First-principles data

| formula | symmetry | case | theory | remark | result | expt. |
|---|---|---|---|---|---|---|
| orthorhombic KHg₂(110) | Imma | 10.8 Å film | r2SCAN meta-GGA | doubtful | mean distance to the nearest neighbour 3.213 Å; shortest distance between two atoms 3.038 Å | - |
| tetragonal RuPd₄AlI₂ | I4/mmm | two-dimensional structure, 1 layer | DFT (PBE) | doubtful: it includes the strain energy of another functional's geometry | energy of formation -0.31 eV per atom | - |
| Be10ZnCdO12 | P1 | - | PBE+D3(BJ) | - | mean electron mass 0.60 electron masses | - |
| Sn7ZnO8 | Cm | sheet, 1 layer | PBE+D3(BJ) | - | hole mass (harmonic mean over directions) 5.334 m_e | - |
| orthorhombic ZnSn₂O₅(001) | Cmcm | 5.1 Å film | DFT (PBE) | doubtful: the gap is so narrow that the bands may be crossed or inverted | theoretical smallest direct gap 0.070 eV | - |
| monoclinic PtCu₃(010) | C2/m | 5.4 Å film | DFT (PBEsol) | - | work function 4.67 eV | - |
| quartz (silicon(IV) oxide) | P3₂21 | (0001) surface, 7.3 Å film | PBE0@PBE | - | electron affinity 3.97 eV | SiO2 (amorphous): electron affinity 0.9 eV (298 K) |
| tetragonal HfZrSiGeO₈ | I4̄ | - | GW (G₀W₀@PBE) | - | theoretical band gap 5.95 eV | - |
| orthorhombic Ni₃Fe(100) | Pmmn | 6.1 Å film | DFT (PBE) | - | density of states within about 0.2 eV of the Fermi level 1.202 states/eV per atom; spin polarisation near the Fermi level -71.07 %; largest spin moment on one atom 2.939 μB | - |
| CaF2-type cobalt disilicide(111) | - | 15.3 Å film | r2SCAN+rVV10 | - | work function 5.29 eV | CoSi2 (Fm-3m): work function 4.4 eV |
| Pt4Tl2Bi3I3 | Cm | sheet, 2 layers | DFT-LDA | doubtful | ionization potential 4.69 eV | - |
| ordered CrI₂.₅Cl₀.₅ | - | two-dimensional structure | WC | - | largest spin moment on one atom 2.800 μB | - |